Computed values

## Cu<sub>2</sub>PS<sub>4</sub>Ta<sub>3</sub> (space group P-6m2)
LDA results
magnetization M: 0.00 Bohr magnetons per atom